Computed values

| crystal | case | method | remark | core-level Ta 4f7/2 binding energy (from the Fermi level, calibrated to one measured line) [eV] |
|---|---|---|---|---|
| clean c-TaN(100) with a distorted structure | surface Ta atom (bonded to 5 N, and to O of the adsorbate; 0.3 Å below the adsorbate-free surface's top heavy atom; one of 2 alike) beside intact adsorbed MoO2Cl2, θ = 0.65 nm⁻² | r2SCAN ΔSCF on r2SCAN+rVV10 geometries | its lab check passed, but had no case like this; the thin slab distorts; the surface is metastable, as it has a lower form; the slab is probably too thin, so it may be 0.4 eV off; its calibration, in a metal, may not carry over | 24.29 |